Calculated properties

Q: What does PBEsol give for Rb<sub>2</sub>CaSe<sub>2</sub>O<sub>8</sub> (#166) ((0001) biaxial strain, ε = -0.75%)?
A: The energy difference ΔE with respect to the unstrained lattice is 0.681 meV/atom and the mean biaxial stress (tension positive) is -0.701 GPa.

Task: estimate the r²SCAN result for YSc<sub>2</sub>Al<sub>2</sub>N<sub>5</sub> (#160) ((0001) biaxial strain, ε = -3%).
Answer: energy difference ΔE with respect to the unstrained lattice 33.49 meV/atom and mean biaxial stress (tension positive) -17.09 GPa

Q: What does PET-OMat-S (machine-learned potential) give for Y<sub>4</sub>ZnPdAu<sub>2</sub>Al<sub>8</sub> (#8) (+1.5% [001] uniaxial strain)?
A: The energy difference ΔE with respect to the unstrained lattice is 1.740 meV/atom and the uniaxial stress (tension positive) is 1.924 GPa.

Task: estimate the PET-OMAD-S (machine-learned potential) result for BeCdPb<sub>2</sub>As<sub>4</sub> (#82) (-2.4% [110] uniaxial strain).
Answer: energy difference ΔE with respect to the unstrained lattice 2.739 meV/atom and uniaxial stress (tension positive) -1.323 GPa

Q: What does EAM (force field) give for Ag<sub>4</sub>Co (#72) (+1.5% [100] uniaxial strain)?
A: The energy difference ΔE with respect to the unstrained lattice is 0.625 meV/atom and the uniaxial stress (tension positive) is 0.793 GPa.

Q: What does PET-OMat-S (machine-learned potential) give for Y<sub>3</sub>Cu<sub>4</sub>Ge<sub>4</sub> (#71) (uniaxial ε_[001] = +3%, ε<sub>⊥</sub> = 0)?
A: The energy difference ΔE with respect to the unstrained lattice is 9.042 meV/atom and the uniaxial stress (tension positive) is 5.209 GPa.

Task: estimate the PET-MAD-S 1.6 (machine-learned potential) result for V<sub>2</sub>CSb (#194) ((0001) biaxial strain, ε = +3%).
Answer: energy difference ΔE with respect to the unstrained lattice 22.12 meV/atom and mean biaxial stress (tension positive) 8.531 GPa

Q: What does GAM give for Hg5STe4 (Imm2) (+1% biaxial strain in the (010) plane)?
A: The energy difference ΔE with respect to the unstrained lattice is 0.961 meV/atom and the mean biaxial stress (tension positive) is 0.497 GPa.

Task: estimate the MACE-MPA-0+D3(BJ) (machine-learned potential) result for K2MnS2 (Ibam) (+1.5% uniaxial strain along [100]).
Answer: energy difference ΔE with respect to the unstrained lattice 0.362 meV/atom and uniaxial stress (tension positive) 0.297 GPa

Q: What does MEAM (force field) give for AlN (#225) (+0.75% [001] uniaxial strain)?
A: The energy difference ΔE with respect to the unstrained lattice is 0.551 meV/atom and the uniaxial stress (tension positive) is 2.699 GPa.

Q: What does EAM (force field) give for CoPt4 (I4/mmm) (+1.6% biaxial strain in the (001) plane)?
A: The energy difference ΔE with respect to the unstrained lattice is 4.779 meV/atom and the mean biaxial stress (tension positive) is 3.266 GPa.

Q: What does MACE-MPA-0 (machine-learned potential) give for B19 TiPt (Pmma) (+4.5% uniaxial strain along [010])?
A: The energy difference ΔE with respect to the unstrained lattice is 19.25 meV/atom and the uniaxial stress (tension positive) is 7.544 GPa.

Task: estimate the r²SCAN result for AgCd<sub>2</sub>GaSe<sub>4</sub> (#8) ((010) biaxial strain, ε = +2%).
Answer: energy difference ΔE with respect to the unstrained lattice 4.711 meV/atom and mean biaxial stress (tension positive) 1.498 GPa

Q: What does MACE-MPA-0 (machine-learned potential) give for AlB2-type CrB<sub>2</sub> (#191) ((0001) biaxial strain, ε = -1%)?
A: The energy difference ΔE with respect to the unstrained lattice is 3.193 meV/atom and the mean biaxial stress (tension positive) is -6.886 GPa.

Q: What does PET-OMAD-S (machine-learned potential) give for Si<sub>5</sub>C (#10) ((001) biaxial strain, ε = -1.5%)?
A: The energy difference ΔE with respect to the unstrained lattice is 5.433 meV/atom and the mean biaxial stress (tension positive) is -3.606 GPa.

Task: estimate the optPBE-vdW result for rhombohedral Sb<sub>2</sub>Te<sub>3</sub> (#166) ([11-20], [1-100] shear strain component = +2.4%).
Answer: energy difference ΔE with respect to the unstrained lattice 1.523 meV/atom and tangential stress 0.590 GPa